r2SCAN predicts that strontium platinum copper nitride (Sr₂PtCuN) (P4/mmm) has a shortest Cu–N bond length of 1.84 Å, a shortest Sr–N bond length of 2.64 Å and a shortest Sr–Pt bond length of 3.22 Å. r2SCAN predicts that Y₂RuPt₃Ga₄ intermetallic (P4̄m2) has a shortest Pt–Ga bond length of 2.44 Å, a shortest Ru–Ga bond length of 2.48 Å and a shortest Y–Ru bond length of 3.20 Å. r²SCAN+U+rVV10 gives Ni(NH₂SO₃)₂·4H₂O (P1̄) a shortest H–O bond length of 0.97 Å, a shortest N–H bond length of 1.03 Å, a shortest S–O bond length of 1.45 Å and a shortest Ni–O bond length of 2.05 Å. r²SCAN+U gives Rb(UO₂)₂(C₂O₄)₂(OH)·2H₂O (P2₁/m) a shortest H–O bond length of 0.96 Å, a shortest C–O bond length of 1.25 Å, a shortest U–O bond length of 1.77 Å and a shortest Rb–O bond length of 2.92 Å. r2SCAN predicts that La₇Y intermetallic (P6̄m2) has a distance between nearest lanthanum atoms of 3.74 Å and a shortest La–Y bond length of 3.74 Å. r2SCAN predicts that Mn4GaSnC2 (P-6m2) has a shortest Mn–C bond length of 2.00 Å, a shortest Mn–Ga bond length of 2.67 Å and a shortest Mn–Sn bond length of 2.91 Å. r2SCAN gives Mn₂LaSi₂C (P4/mmm) a shortest Mn–C bond length of 2.04 Å, a shortest Mn–Si bond length of 2.51 Å and a shortest La–C bond length of 2.72 Å. r²SCAN+U+rVV10 gives HgVBr3 (P-1) a shortest V–Br bond length of 2.49 Å and a distance between nearest mercury atoms of 3.54 Å. r²SCAN+rVV10 predicts that Tl3ScSe3 (P21/m) has a shortest Sc–Se bond length of 2.70 Å and a shortest Tl–Se bond length of 2.98 Å. r²SCAN+rVV10 predicts that RbIBr3 (Pmmn) has a shortest I–Br bond length of 2.68 Å and a shortest Rb–Br bond length of 3.43 Å. r²SCAN+rVV10 predicts that C₁₄H₁₁NO₃ (P2₁) has a shortest C–H bond length of 1.08 Å, a shortest O–N bond length of 1.22 Å, a distance between nearest carbon atoms of 1.39 Å and a shortest C–O bond length of 1.39 Å. r²SCAN+rVV10 predicts that C₆H₈AgIN₂ (P1̄) has a shortest N–H bond length of 1.02 Å, a shortest C–H bond length of 1.08 Å, a shortest C–N bond length of 1.34 Å, a shortest Ag–N bond length of 2.33 Å and a shortest Ag–I bond length of 2.82 Å.